RuPSe (P2₁/c), (001)-plane biaxial strain: +2.25%, cell clamped out of plane by r²SCAN -> strain energy per atom 21.01 meV per atom, mean in-plane stress σ_∥ (positive = tensile) 8.604 GPa